{"compound": "unsupported 6-cation-layer HfO2 (001) slab cleaved from the monoclinic P21/c phase", "system": "adsorbate-free (1 × 2) surface unit cell", "method": "HSE06 on r2SCAN+rVV10 geometries", "remark": "not checked against measurements; the k-mesh can miss a band edge", "ionisation energy (mean of both faces) [eV]": 8.77, "electron affinity (mean of both faces) [eV]": 3.01, "calculated band gap (counting any surface states) [eV]": 5.8}
{"compound": "unsupported 12-cation-layer ZrO2 (100) slab cleaved from the monoclinic P21/c phase", "system": "zero adsorbate coverage", "method": "r2SCAN+rVV10", "remark": "not checked against measurements; the k-mesh can miss a band edge", "ionisation energy (mean of both faces) [eV]": 7.52, "electron affinity (mean of both faces) [eV]": 3.62, "calculated band gap (counting any surface states) [eV]": 3.9}
{"compound": "a free-standing (100) film of 6 cation layers cut from monoclinic (P21/c) Hf0.5Zr0.5O2", "system": "Hf and Zr in alternate planes, with 4 H2O taken up on each face per 27 Å² cell", "method": "r2SCAN+rVV10", "remark": "the same calculation in HSE06 missed its lab check; some molecules are loosely bound and turn easily; sensitive to the arrangement of H; the k-mesh can miss a band edge", "ionisation energy (from the bulk band edge, face with the higher vacuum level) [eV]": 7.76, "ionisation energy (from the bulk band edge, face with the lower vacuum level) [eV]": 7.68}
{"compound": "free-standing brookite TiO2 nanosheet with (001) faces and 6 cation layers", "system": "hkl for a 9.2 × 5.4 × 5.1 Å cell, 2 O_ads (peroxo) per 50 Å² cell per side", "method": "r2SCAN+rVV10", "remark": "the same calculation in HSE06 missed its lab check; the k-mesh can miss a band edge", "ionisation energy (from the bulk band edge, face with the higher vacuum level) [eV]": 7.74, "ionisation energy (from the bulk band edge, face with the lower vacuum level) [eV]": 7.66}